Simulation summary

r²SCAN+rVV10 predicts that Fe substituting for Pd (site 3 of 4) in HfPd9Zn2 (P4/mmm) (1 in 18) has a DOS within ~0.4 eV of EF of 0.589 states/eV per atom, a spin polarization ratio near the Fermi energy of -11.05 %, a total magnetic moment per cell of 4.951 μ_B and a largest atomic spin magnetic moment of 3.539 μ_B. HISS predicts that Pd3Se4 (C2/m, No. 12) has a DOS within ~0.4 eV of EF of 0.323 states/eV per atom. r²SCAN+rVV10 predicts that Sr3TiFe2O9 (P-3m1, No. 164) has a DOS within ~0.4 eV of EF of 0.089 states/eV per atom, a spin polarization ratio near the Fermi energy of 60.35 % and a largest atomic spin magnetic moment of 3.341 μ_B. HISS predicts that a neutral Xe interstitial in ZrPtAl (P-62c) (36-atom cell) (remark: doubtful: the average over energy may be far from the value at the Fermi level itself, and can even change the other way) has a DOS within ~0.4 eV of EF of 0.225 states/eV per atom. BEEF-vdW gives ZrPtZn (P-62m, No. 189) a DOS within ~0.4 eV of EF of 0.664 states/eV per atom. r2SCAN predicts that Zr4O (R-3) has a DOS within ~0.4 eV of EF of 0.611 states/eV per atom. rev-vdW-DF2 predicts that V7PbAl4C4 (P-6m2) (middle pair) has a DOS within ~0.4 eV of EF of 0.621 states/eV per atom. PBEsol predicts that a neutral Ti vacancy (site 1 of 2) in Ti4VCrN6 (C2/m, No. 12) (24-atom supercell) has a DOS within ~0.4 eV of EF of 0.395 states/eV per atom, a spin polarization ratio near the Fermi energy of -5.62 %, a total magnetic moment per cell of 2.621 μ_B and a largest atomic spin magnetic moment of 1.679 μ_B. r2SCAN predicts that Sn substituting for Mg (12-fold site) in Mg2Si (Pnma) (1 in 16) has a DOS within ~0.4 eV of EF of 0.197 states/eV per atom. vdW-DF-cx predicts that FeCo2Ni2 (I4mm, No. 107) has a DOS within ~0.4 eV of EF of 1.148 states/eV per atom, a spin polarization ratio near the Fermi energy of -47.59 % and a largest atomic spin magnetic moment of 2.548 μ_B. LDA predicts that a W atom occupying a Zr lattice site in Zr2Si (dizirconium silicide) (I4/mcm, No. 140) (1 in every 16 substituted) has a DOS within ~0.4 eV of EF of 0.554 states/eV per atom. r2SCAN predicts that a Sb atom occupying an Au lattice site in A15 Ta3Au (Pm-3n, No. 223) (1 in every 16 substituted) has a DOS within ~0.4 eV of EF of 1.025 states/eV per atom. HSE06 predicts that a neutral Pd vacancy (12-fold site) in NpPd5Al2 (Fmmm, No. 69) (32-atom supercell) has a DOS within ~0.4 eV of EF of 0.242 states/eV per atom, a total magnetic moment per cell of 0.059 μ_B and a largest atomic spin magnetic moment of 3.689 μ_B. PBEsol predicts that Zr8CN2 (C2/m) has a DOS within ~0.4 eV of EF of 0.693 states/eV per atom. r²SCAN-L predicts that a neutral Si-on-Ti antisite in ZrTiSi (P31m, No. 157) (27-atom supercell) has a DOS within ~0.4 eV of EF of 0.662 states/eV per atom. AM05 predicts that a Pb atom occupying an Al lattice site in TaCo2Al (Fm-3m, No. 225) (1 in every 8 substituted) has a DOS within ~0.4 eV of EF of 0.688 states/eV per atom, a spin polarization ratio near the Fermi energy of -15.32 %, a total magnetic moment per cell of 14.15 μ_B and a largest atomic spin magnetic moment of 0.884 μ_B. r²SCAN+SOC gives a Sb atom occupying a Sn lattice site (site 1 of 4) in Sn2Si3 (Cm, No. 8) (1 in every 12 substituted) a DOS within ~0.4 eV of EF of 0.188 states/eV per atom. r²SCAN+rVV10 gives a neutral S vacancy (site 4 of 4) in Bi5S7 (C2/m, No. 12) (36-atom supercell) a DOS within ~0.4 eV of EF of 0.072 states/eV per atom. r²SCAN+SOC predicts that neutral interstitial N in Ta2Ge (I4/mcm, No. 140) (24-atom supercell) has a DOS within ~0.4 eV of EF of 0.484 states/eV per atom. PBEsol predicts that a Na atom occupying a Ru lattice site in Ru2Al3 (I4/mmm, No. 139) (1 in every 10 substituted) has a DOS within ~0.4 eV of EF of 0.332 states/eV per atom. LDA gives a F atom occupying a B lattice site in AlB2-type hafnium diboride (1 in every 16 substituted) a DOS within ~0.4 eV of EF of 0.184 states/eV per atom. HSEsol gives a Sb atom occupying a Ta lattice site in Ta2Co (I4/mcm, No. 140) (1 in every 16 substituted) a DOS within ~0.4 eV of EF of 0.625 states/eV per atom. HSE06 gives a Si atom occupying a Sb lattice site in half-Heusler ZrRuSb (1 in every 8 substituted) a DOS within ~0.4 eV of EF of 0.957 states/eV per atom. HSE06 gives a Sr atom occupying a Ca lattice site in Ca2Pd3Al4Ge (P-4m2, No. 115) (1 in every 8 substituted) a DOS within ~0.4 eV of EF of 0.385 states/eV per atom.